Q: What does HSE06 give for S on N's site next to a vacancy of B in BN [F-43m] (charge +1, spin 1/2, about Cs symmetry, nucleus: B with 4 N at 1.55 to 1.58 Å, 1.55 Å from the atom with the most spin, mean of 2 alike) (remark: may be spin-contaminated; in a test radical the isotropic part was over 25% off the all-electron value)?
A: The A(¹¹B) principal value (smallest in magnitude) is -10.9 MHz, the intermediate-magnitude principal value of the ¹¹B hyperfine tensor is -18.0 MHz, the ¹¹B hyperfine tensor eigenvalue of largest magnitude is -20.4 MHz and the core-polarization contribution to the ¹¹B isotropic hyperfine coupling constant is 1.48 MHz.

Q: What does LDA on r²SCAN+rVV10 geometries give for a substrate-free film of 6 cation layers cut parallel to (0001) from a wurtzite-type AlN crystal (P63mc) ((2×2) surface cell, NH2⁻ on the positive face and H⁺ on the negative face, 1 of each added per 33 Å²) (remark: not checked against measurements; unsure, as the film's gap is nearly or fully closed in r2SCAN+rVV10; without spin, though a triplet is lower in r2SCAN+rVV10; includes the effect of the field from its faces' net charge; the bare film is only metastable; it may have no barrier to the lower form; only metastable)?
A: The ΔE_rxn per pair of charges added to the faces (clean-slab reference, NH3 consumed, exothermic if negative) is -5.400 eV.

Q: What does DD-PBE0 on HSE06 geometries give for the (Li_Zn + W_In) complex in monoclinic InGaZnO4 [P2/m] (Ga and Zn ordered in rows, charge +1, spin 1/2, on the In site with 6 O at a mean 2.19 Å, about C1 symmetry, nucleus: In with 6 O at 2.14 to 2.26 Å, 3.34 Å from the atom with the most spin) (remark: sensitive to the k-mesh; the isotropic part lacks core polarization)?
A: The A_iso(¹¹⁵In) is 378 MHz and the ¹¹⁵In anisotropic HF coupling A_aniso (A∥ = A_iso + 2A_aniso) is 5.56 MHz.

Q: What does optB86b-vdW on r²SCAN geometries give for the point defect Mo_Si in cubic RuSi [Pm-3m] (remark: not checked against measurements)?
A: The defect formation energy of dissolved Mo, chemical potentials fixed by bulk Mo and bulk Si is 2.56 eV.

Q: What does LAK on r²SCAN geometries give for an In atom (bonded to 5 O at 2.05 to 2.28 Å) in a-In–Ga–Zn–O with cation ratio In:Ga:Zn = 2:1:3 (quenched, defect-free, sample ID 4) (remark: such values missed their lab check, which had only other elements; a learned potential made the glass)?
A: The ¹¹⁵In quadrupolar coupling constant C_Q is -240 MHz.

Q: What does HSE06 give for Si on Y's site next to a vacancy of Y in cubic Y2O3 [Ia-3] (charge -1, spin 1/2, on the Y site with 6 O at a mean 2.28 Å and the Y site with 6 O at a mean 2.28 Å, about C1 symmetry, nucleus: O with 1 Si at 1.68 Å and 3 Y at 2.53 to 2.87 Å, 2.72 Å from the atom with the most spin) (remark: this charge is never the stable one)?
A: The atomic p spin population ρ_p (PAW sphere) is 0.047 electrons.

Q: What does HSE06 on r²SCAN geometries give for a Ga atom (bonded to 4 O; 2.44 Å from the defect) at interstitial H (charge -1; as a hydroxyl; nearest metals Ga at 2.4 Å, In at 2.7 Å, Ga at 2.8 Å, Ga at 3.1 Å and Ga at 3.2 Å) in amorphous In-Ga oxide (In:Ga = 1:2) (remark: such values missed their lab check; a learned potential made the glass; metals trap two of the electrons, and in HSE06 such forms are almost never as stable as charge +1; includes a lasting rearrangement of the glass)?
A: The ⁷¹Ga quadrupolar coupling constant C_Q is 12.4 MHz.

Task: estimate the HSE06 result for chlorine at the carbon position complexed with vanadium at the silicon position in 4H-SiC (4H polytype, charge +3, spin 1/2, on the quasi-cubic site of C and the quasi-cubic site of Si, about Cs symmetry, nucleus: C with 4 Si at 1.94 to 2.01 Å and 1 V at 2.22 Å, 2.22 Å from the atom with the most spin).
Answer: isotropic HFCC for ¹³C -4.92 MHz, anisotropic ¹³C HFC A_aniso (A∥ = A_iso + 2A_aniso) 2.48 MHz, ∫(ρ↑ − ρ↓) dV over the atom's Voronoi cell 0.017 electrons, local s-channel spin population (PAW-sphere projection) -0.001 electrons and atomic p spin population ρ_p (PAW sphere) 0.006 electrons